Q: What does r2SCAN meta-GGA give for a Zn atom (bonded to 5 O; to 4 O without the defect; 2.66 Å from the defect) at interstitial H (charge -1; as a hydroxyl; nearest metals Zn at 2.3 Å, Zn at 2.7 Å, Zn at 2.7 Å, Ga at 2.8 Å and In at 2.8 Å) in non-crystalline In–Ga–Zn oxide with [In]:[Ga]:[Zn] = 1:1:4 (remark: not checked against measurements; a learned potential made the glass; metals trap two of the electrons, and in HSE06 such forms are almost never as stable as charge +1; includes a lasting rearrangement of the glass; without the cell's charged background, about 0.2 eV higher per unit of positive charge; with the core hole its sign may differ)?
A: The initial-state chemical shift of the Zn 1s binding energy from its mean in the defect-free film is 0.15 eV and the Zn 1s binding energy shift in the initial-state approximation, relative to the same atom without the defect is 0.14 eV.

Q: What does r2SCAN + T-matrix and Boltzmann transport give for Ta on C's site in 4H-SiC (space group P63mc) (4H polytype, quasi-cubic (k) C site, charge +2, 1 unpaired electron, Ta relaxed off the site, no free-carrier scattering, 1e20 defects/cm³, 300 K, relaxation-time approximation) (remark: this method missed its lab check on dopants that give free carriers; the defect's scattering is probably a little low; leaves out scattering by the defect's spin or reorientation)?
A: The ν at 50% cumulative κL is 2.1 THz and the phonon mean free path Λ corresponding to a normalized cumulative thermal conductivity of 50% is 660 nm.

Task: estimate the r2SCAN meta-GGA result for a lutetium-on-hafnium substitution neighboring a niobium-on-hafnium substitution (Lu_{Hf}–Nb_{Hf}) in monoclinic HfO₂ (charge 0, atom: Lu with 7 O at 2.13 to 2.31 Å, part of the defect).
Answer: Lu Bader charge q (ground state) 2.21 e

Task: estimate the r2SCAN meta-GGA result for an O atom (bonded to 2 Ga and 1 Zn; 3.61 Å from the defect) at an O vacancy holding one H (charge +1; as H on metal; the missing O was bonded to 3 Ga and 1 Zn; nearest metals Ga at 1.8 Å, Ga at 2.0 Å, Ga at 2.4 Å, Zn at 2.6 Å and Ga at 3.6 Å) in amorphous In-Ga-Zn oxide (In:Ga:Zn = 1:4:1) (remark: such values missed their lab check; a learned potential made the glass).
Answer: ¹⁷O C_Q -4.48 MHz and electric-field-gradient (EFG) asymmetry η 0.85

Task: estimate the PW6B95-D3(BJ)//ωB97X-D3(BJ) result for the reactant complex of the gas-phase ligand exchange Cu(acac)2 + AlI3 → Cu(acac)I + Al(acac)I2 (doublet; acac: acetylacetonate) (remark: not checked against measurements).
Answer: relative enthalpy at 298 K (vs. separated reactants) -156.0 kJ mol⁻¹

Q: What does PBEsol on r2SCAN geometries give for an extra Mo atom in amorphous Y2Si2O7 (charge 0, mean over cells) (remark: not checked against measurements; a learned potential made the glass; a lower path may be missing)?
A: The energy barrier to migrate 10 Å from the most stable site is 3.01 eV.

Q: What does HSE06 on r2SCAN geometries give for a Ga atom (neighbours O at 1.83, 1.92 and 1.96 Å; H at 1.51 Å; nearest metal Ga at 2.85 Å; 1.51 Å from the defect) at interstitial H (charge -1; as H on metal; nearest metals Ga at 1.5 Å, Ga at 2.4 Å, Ga at 3.1 Å, Ga at 3.2 Å and Ga at 3.3 Å) in Ga₂O₃ with an amorphous structure (remark: such values missed their lab check; a learned potential made the glass; usually not the lowest form at this charge; the sign means little, as η is near 1)?
A: The C_Q (e²qQ/h) of ⁷¹Ga is -39.7 MHz and the electric-field-gradient (EFG) asymmetry η is 0.98.

Task: estimate the HISS result for F on N's site with added H near the interface of Al2O3 on GaN(0001) (0.4 Å into the GaN from interface 1, the Ga face, (0001), of GaN against Al2O3) (remark: one site in one model; includes a wider rearrangement of the stack; the same calculation in HSE06 missed its lab check).
Answer: Fermi level position above the GaN VBM where the stable charge state changes between +1 and -1 3.60 eV

Task: estimate the harmonic transition-state theory on r2SCAN+rVV10//rev-vdW-DF2 result for the elementary step TiCl* → Ti* + Cl* on the (0001) surface of Ti₅Si₃ with mixed Si/Ti termination (remark: the same calculation in rev-vdW-DF2 missed its lab check on barriers; run without spin, with rev-vdW-DF2's change with spin added).
Answer: log10 kf(200 °C) in s⁻¹ 7.3, log10 kf(300 °C) in s⁻¹ 8.2 and log10 kf(400 °C) in s⁻¹ 8.9

Task: estimate the DD-PBE0 on HSE06 geometries result for an aluminum-on-germanium substitution neighboring a gallium-on-germanium substitution (Al_{Ge}–Ga_{Ge}) in rutile GeO₂ (charge 0, spin 1, about Cs symmetry, nucleus: O with 2 Ge at 1.85 to 1.89 Å and 1 Al at 1.89 Å, 2.68 Å from the atom with the most spin, mean of 2 alike).
Answer: isotropic hyperfine interaction with the oxygen-17 nucleus -1.83 MHz, anisotropic part b of the ¹⁷O hyperfine interaction (A∥ = a_iso + 2b) -2.53 MHz, e²qQ/h for ¹⁷O 6.04 MHz and net spin within the atom's Voronoi cell 0.034 electrons

Q: What does PBEsol ΔSCF on r2SCAN+rVV10 geometries give for a C atom (bonded to 3 H and Si) of intact adsorbed SiMeCl3 on Ir(111)-(2×2) with 0.25 ML of O in fcc sites (adsorption density 0.98 nm⁻²) (remark: its lab check passed, but had no case like this; at best metastable, as a reacted form is lower)?
A: The C 1s binding energy (referenced to the Fermi level, calibrated to one measured line) is 284.35 eV.

Q: What does rev-vdW-DF2 give for atomic F on the Ru(10-10) surface (1.4 F atoms/nm², most stable site)?
A: The F height above the topmost atoms of the clean surface is 1.71 Å, the r(F–nearest Ru) is 2.12 Å and the Bader charge on F is -0.62 e.

Q: What does rev-vdW-DF2 give for H₂ adsorbed on Al/Cu-terminated θ-CuAl₂ (101) slab?
A: The ΔZPVE on adsorption is 0.03 eV, the sum of net atomic Bader charges over the adsorbate is -0.02 e, the adsorption-induced work function shift Δφ for a surface area of 1.41 nm² per adsorbate is -0.01 eV and the maximum harmonic vibrational wavenumber of the adsorbate is 4267 cm-1.

Task: estimate the r2SCAN+rVV10 result for the band of the symmetric N-H stretch of NH2 bonded to Mo and N (one mode per cell) at the reacting site after the step N2H4 → NHNH2* + H* (N2H4 dissociates at a bond to H) on Mo(110) with no preadsorbed species (cell covering 1.1 square nanometres) (remark: such values missed their lab check in r2SCAN+rVV10; the product may have lower forms).
Answer: harmonic wavenumber 3344 cm-1, anharmonic vibrational frequency in the Morse approximation 3172 cm-1 and harmonic wavenumber with deuterium substituted for hydrogen 2414 cm-1

Q: What does LAK with a full core hole on r2SCAN geometries give for an O atom (neighbours Ga at 1.83 Å (which has 4 O), Zn at 2.01 Å (4 O), Zn at 2.05 Å (5 O), Zn at 2.30 Å (5 O)) in amorphous InGaZnO4 (cooled at 3 K/ps) (defect-free, quenched sample 8, 1 eV broadening, energy scale calibrated to ZnO's measured peak) (remark: not checked against measurements; a learned potential made the glass)?
A: The O K-edge XANES peak height (absolute cross section, peak 1 of 4) is 1.13 Mb, the oxygen K-edge photoabsorption cross section at peak 2 of 4 is 0.91 Mb, the O K-edge NEXAFS cross section at the 3rd of 4 maxima is 0.63 Mb and the O K-edge XAS peak cross-section (peak 4 of 4) is 0.58 Mb.

Task: estimate the r2SCAN+rVV10 result for tetragonal P42/nmc Hf₀.₇₅Zr₀.₂₅O₂ with Al substituting 6.25% of the cation sites and charge-compensating vacancies on 1.56% of the O sites (fully relaxed, single Hf₂₃Zr₇Al₂O₆₃ SQS) (remark: the tetragonal cell is distorted, and is tetragonal only on average; the cell is held, and may deform if free).
Answer: mean Z* of Al 3.09 e, mean Z* of Hf 5.22 e, mean Z* of Zr 5.30 e and mean Z* of O -2.59 e

Task: estimate the DLPNO-CCSD(T)/CBS//B3LYP-D4 plus ωB97M-V/SMD solvation result for the cleavage of the Al–P bond by aqueous OH⁻ in the AlCl₂(H₂O)-PH₂ cluster model of AlP (3 additional explicit water molecules, 1 M etchant, hydrolysis) (remark: this method missed its lab check; includes the metal's uptake of water; the metal may hold too few waters).
Answer: free energy of the pre-reaction complex with respect to the isolated reactants at 25 °C -80.5 kJ mol⁻¹, transition-state Gibbs energy measured from the separated reactants, for breaking of the Al-P bond and transfer of H, 25 °C -28.9 kJ mol⁻¹ and ΔG(separated reactants → product complex) at 25 °C -158.1 kJ mol⁻¹

Task: estimate the r2SCAN meta-GGA result for a bismuth substitutional neighboring a tellurium substitutional (Bi_{Si}–Te_{Si}) in diamond cubic Si (space group #227) (most stable geometry for each charge state) (remark: the pair may not be bound).
Answer: lowest principal elastic dipole moment at charge +3 and EF = Ev (positive sign: defect expands the lattice) 16.7 eV, middle principal elastic dipole moment at charge +3, Fermi level at VBM (sign convention: positive expands the crystal) 18.8 eV and maximum principal elastic dipole, charge +3, EF − E_VBM = 0 (positive for expansion) 18.8 eV

Q: What does HSE06 hybrid DFT give for a fluorine-on-nitrogen substitution neighboring a manganese-on-gallium substitution (F_{N}–Mn_{Ga}) in α-GaN (charge -1, spin 5/2, about C1 symmetry, nucleus: Ga with 3 N at 2.00 to 2.06 Å, 3.08 Å from the atom with the most spin)?
A: The ⁶⁹Ga nuclear quadrupole coupling eQV_zz/h is -24.7 MHz, the EFG asymmetry (Vxx − Vyy)/Vzz is 0.69, the net spin within the atom's Voronoi cell is 0.004 electrons, the PAW-sphere s spin population of the atom is -0.003 electrons, the integrated p spin density inside the atomic PAW sphere is -0.004 electrons and the d contribution to the site's PAW-sphere spin magnetisation is 0.003 electrons.

Q: What does r2SCAN+rVV10 give for the ligand transfer F* + In(CH3)3 → CH3* + InF(CH3)2, which hands CH3 to a top Zr atom (originally bonded to 6 F) on β-ZrF4(-111) (1.80 nm² cell) (remark: a ligand has nearly transferred in the adsorbed state)?
A: The ZPE correction to E_ads before reaction is 0.02 eV.

Q: What does ωB97M-V//r2SCAN+rVV10 give for the reaction Hf* + 4 F* + 2 HCOOH(g) → HfF2(HCOO)2(g) + 2 HF(g) at the added Hf atom (originally bonded to 6 F) on HfF₄(100) carrying one additional HfF₄ formula unit (simulation cell with a 1.52 nm² cross-section parallel to the surface) (remark: r2SCAN+rVV10 missed its lab check on which materials etch)?
A: The energy change of the overall reaction per etched atom is 2.38 eV.

Task: estimate the r2SCAN meta-GGA result for Co migration by the vacancy mechanism in IrO2 (space group P42/mnm) (on Ir's site, paired with a vacancy of Ir) (remark: this method missed its lab check; a lower path may be missing).
Answer: Q at fixed vacancy concentration 4.29 eV

Q: What does rev-vdW-DF2//r2SCAN+rVV10 give for N-adsorbed Ag(111) (θ = 13.9 N/nm², initially adsorbate-free surface) (simulation cell with a 0.86 nm² cross-section parallel to the surface) (remark: a rebuilt layer, which a real surface needn't reach; r2SCAN+rVV10 missed its lab check on level shifts; the slab may be too thin)?
A: The work function is 6.08 eV and the work function change relative to the unmodified surface is 1.35 eV.

Task: estimate the HSE06 hybrid DFT result for a gallium-on-aluminum substitution neighboring interstitial oxygen (Ga_{Al}–Oᵢ) in corundum (Al₂O₃) (charge -1, spin 1/2, about C1 symmetry, nucleus: Ga with 6 O at 1.90 to 2.15 Å, part of the defect, 4.08 Å from the atom with the most spin) (remark: this charge is never the stable one).
Answer: ⁶⁹Ga nuclear quadrupole coupling eQV_zz/h 24.4 MHz, EFG asymmetry (Vxx − Vyy)/Vzz 0.36, net spin within the atom's Voronoi cell 0.004 electrons, PAW-sphere s spin population of the atom -0.002 electrons and d contribution to the site's PAW-sphere spin magnetisation 0.004 electrons

Q: What does r2SCAN+rVV10 give for a C atom (in C4H13N2Si; bonded to 3 H and N; one of 4 alike) of the adsorbed product of the step O-H* + SiH(NMe2)3 → O-SiH(NMe2)2* + HNMe2 on OH-terminated m-ZrO₂(1̄11) (4.5 bridging OH nm⁻²) (adsorption density 0.75 nm⁻²) (remark: the product may have lower forms)?
A: The C-H bond length (min) is 1.09 Å, the maximum bond distance r_max(C–H) is 1.10 Å, the d(C–N) is 1.45 Å and the height relative to the topmost heavy atom of the surface before adsorption is 2.3 Å.

Q: What does RPBE//r2SCAN+rVV10 give for the etch step *GaCl + HCl(g) → *GaCl-Cl + H (on 1 As), where Cl is shared with In (HCl splitting its H-Cl bond; once the site has reacted with 1 HCl) on bare In0.5Ga0.5As(110) (1.46 nm² cell) (remark: not checked against measurements; the alloy is an ordered stand-in)?
A: The reactant adsorption energy (negative if bound) is -0.23 eV and the energy of the product state with respect to the non-interacting reactants is 0.22 eV.

Q: What does PBEsol on r2SCAN geometries give for vacancy-mediated titanium diffusion in Pd₂Si (space group #189) (replacing palladium, with a palladium-site vacancy as its partner)?
A: The m_Ti at the TS is 0 Bohr magnetons.

Q: What does PBEsol on r2SCAN geometries give for an extra Sn atom in amorphous TiO2 (Fermi level at mid-gap) (remark: not checked against measurements; a learned potential made the glass)?
A: The equilibrium charge state is 4 e.

Q: What does rev-vdW-DF2 give for the band of the Si-O stretch of O bonded to Hf and Si (mixed with the Hf-O stretch of O bonded to Hf and Si; one mode per cell) at the reacting site after the step O-Hf(OMe)3* + H2O → O-Hf(OH)(OMe)2* + MeOH (earlier: Hf(OMe)4 monomer binds at O-H and loses OMe as MeOH) on α-cristobalite SiO₂(101) slab bearing 4.9 single silanols (≡Si-OH) per square nanometer of surface (cell covering 1.6 square nanometres) (remark: not checked against measurements; the product may have lower forms)?
A: The integrated IR absorption intensity per cell, polarised along the surface normal is 370 km/mol.

Task: estimate the r2SCAN+rVV10 result for a surface N atom (bonded to 2 H and Al, and to Si of the adsorbate; 0.1 Å above the adsorbate-free surface's top heavy atom; one of 2 alike) beside intact adsorbed SiCl4 on AlN(101̄0) with one NH₂ adsorbed at each top-layer Al site and one H at each top-layer N site (adsorption density 1.08 nm⁻²).
Answer: d(N–H) 1.02 Å, d(N–Al) 1.91 Å and N(surface)-Si(adsorbate) bond distance 1.98 Å

Task: estimate the HISS + transition-state theory with a kT/h prefactor result for a dangling bond of O3≡Si• type near the SiO₂/Si₀.₅Ge₀.₅(001) interface (Si₀.₅Ge₀.₅ strained to Si) (3.6 Å into the amorphous SiO2 from interface 2, total charge 0, reaction: Si-Cl + H2O → Si-OH + HCl) (remark: one path at one site in one model; not checked against measurements).
Answer: log10(k_reverse [s⁻¹]) at 125 °C, incl. ZPE -6.8 and log10(k_reverse [s⁻¹]) at 400 °C, incl. ZPE 1.5

Task: estimate the HSE06 on r2SCAN geometries result for a Ga atom (bonded to 4 O; 3.38 Å from the defect) at an O vacancy holding one H (charge -1; as H on metal; the missing O was bonded to 1 In and 2 Ga; nearest metals Ga at 1.4 Å, Ga at 1.6 Å, In at 2.4 Å, Ga at 2.9 Å and Ga at 3.4 Å) in amorphous oxide of In and Ga in the atomic ratio 1:5 (remark: such values missed their lab check; a learned potential made the glass; metals trap two of the electrons, and in HSE06 such forms are almost never as stable as charge +1).
Answer: C_Q (e²qQ/h) of ⁷¹Ga 11.9 MHz